DFT results

Compound & Space group & System & Theory & Remark & Result \\
\hline
LiCrO2 & Cmcm, No. 63 & - & PBEsol+DMFT & - & largest lasting moment of a d shell in the paramagnet 2.862 μB; largest instantaneous moment of a d shell 3.014 μB \\
AgMnInS3 & P1, No. 1 & ε_biax = +2% in the (001) plane, all other strains zero & PBEsol+DMFT & - & largest lasting moment of a d shell in the paramagnet 4.741 μB; largest instantaneous moment of a d shell 4.769 μB \\
MoGaO4 & Cmmm, No. 65 & - & PBEsol+DMFT & - & largest lasting moment of a d shell in the paramagnet 0.219 μB; largest instantaneous moment of a d shell 1.592 μB; mass enhancement of the quasiparticles 1.207 \\
FeB-type MnB & - & ε_biax = +2% in the (100) plane, all other strains zero & PBEsol+DMFT & - & largest lasting moment of a d shell in the paramagnet 1.418 μB; largest instantaneous moment of a d shell 2.335 μB; mass enhancement of the quasiparticles 3.473 \\
GeTiO4 & Cc, No. 9 & biaxially strained by +2% in the (100) plane & PBEsol+DMFT & - & largest lasting moment of a d shell in the paramagnet 0.000 μB; largest instantaneous moment of a d shell 1.202 μB \\
Hf2MnRu & Fm-3m, No. 225 & - & PBEsol+DMFT & - & largest lasting moment of a d shell in the paramagnet 0.748 μB; largest instantaneous moment of a d shell 1.981 μB; mass enhancement of the quasiparticles 1.523 \\
FeNi2Te4 & C2/m, No. 12 & - & PBEsol+DMFT & - & largest lasting moment of a d shell in the paramagnet 0.721 μB; largest instantaneous moment of a d shell 1.817 μB; mass enhancement of the quasiparticles 1.523 \\
TiW3 & Immm, No. 71 & - & PBEsol+DMFT & - & largest lasting moment of a d shell in the paramagnet 0.104 μB; largest instantaneous moment of a d shell 1.584 μB; mass enhancement of the quasiparticles 1.050 \\
FeCo4Mn & P6/mmm, No. 191 & -2.4% [0001] uniaxial strain & PBEsol+DMFT & - & largest lasting moment of a d shell in the paramagnet 1.350 μB; largest instantaneous moment of a d shell 2.509 μB; mass enhancement of the quasiparticles 2.008 \\
Co4ZrTaSi4 & Cmmm, No. 65 & biaxially strained by -1.6% in the (001) plane & PBEsol+DMFT & - & largest lasting moment of a d shell in the paramagnet 0.099 μB; largest instantaneous moment of a d shell 1.334 μB; mass enhancement of the quasiparticles 1.214 \\
Ba2CrNbS6 & Fm-3m & - & PBEsol+DMFT & not the ground state & largest lasting moment of a d shell in the paramagnet 3.021 μB; largest instantaneous moment of a d shell 3.265 μB \\
Ta2WVC4 & Pmm2, No. 25 & - & PBEsol+DMFT & - & largest lasting moment of a d shell in the paramagnet 0.312 μB; largest instantaneous moment of a d shell 1.763 μB; mass enhancement of the quasiparticles 1.108 \\
HfAl2Mn3 & P4/mmm, No. 123 & under +1.8% shear between [100] and [001] & PBEsol+DMFT & - & largest lasting moment of a d shell in the paramagnet 2.821 μB; largest instantaneous moment of a d shell 3.135 μB \\
TaTiFe4 & F-43m & on the lattice of HfTiFe4 & PBEsol+DMFT & - & largest lasting moment of a d shell in the paramagnet 0.924 μB; largest instantaneous moment of a d shell 2.036 μB; mass enhancement of the quasiparticles 2.151 \\
TiIn6 & Fm-3m, No. 225 & in the unit cell of ZrIn6 & PBEsol+DMFT & - & largest lasting moment of a d shell in the paramagnet 0.359 μB; largest instantaneous moment of a d shell 1.744 μB; mass enhancement of the quasiparticles 1.142 \\
BaMnGe & P4/nmm, No. 129 & biaxially strained by -3% in the (100) plane & PBEsol+DMFT & - & largest lasting moment of a d shell in the paramagnet 3.487 μB; largest instantaneous moment of a d shell 3.645 μB \\
C54 TiSi2 & Fddd & +1% biaxial strain in the (010) plane & PBEsol+DMFT & - & largest lasting moment of a d shell in the paramagnet 0.047 μB; largest instantaneous moment of a d shell 1.637 μB; mass enhancement of the quasiparticles 1.099 \\
TaMoB2 & C2 & - & PBEsol+DMFT & - & largest lasting moment of a d shell in the paramagnet 0.090 μB; largest instantaneous moment of a d shell 1.706 μB; mass enhancement of the quasiparticles 1.043 \\
MgY2Rh2 & Immm, No. 71 & P = 1.5 GPa & PBEsol+DMFT & - & largest lasting moment of a d shell in the paramagnet 0.031 μB; largest instantaneous moment of a d shell 1.124 μB; mass enhancement of the quasiparticles 1.032 \\
V3S2 & I4/mmm, No. 139 & - & PBEsol+DMFT & - & largest lasting moment of a d shell in the paramagnet 0.194 μB; largest instantaneous moment of a d shell 1.846 μB; mass enhancement of the quasiparticles 1.266 \\
CaTiGa & P4/nmm & - & PBEsol+DMFT & - & largest lasting moment of a d shell in the paramagnet 0.370 μB; largest instantaneous moment of a d shell 1.699 μB; mass enhancement of the quasiparticles 1.276 \\
MoRh & P4/mmm, No. 123 & - & PBEsol+DMFT & - & largest lasting moment of a d shell in the paramagnet 0.111 μB; largest instantaneous moment of a d shell 1.776 μB; mass enhancement of the quasiparticles 1.134 \\
Sc3FeO & Pm-3m, No. 221 & - & PBEsol+DMFT & - & largest lasting moment of a d shell in the paramagnet 1.827 μB; largest instantaneous moment of a d shell 2.386 μB; mass enhancement of the quasiparticles 3.428 \\
ZrTiSe4 & P2/m, No. 10 & biaxially strained by -3% in the (100) plane & PBEsol+DMFT & - & largest lasting moment of a d shell in the paramagnet 0.061 μB; largest instantaneous moment of a d shell 1.469 μB; mass enhancement of the quasiparticles 1.062 \\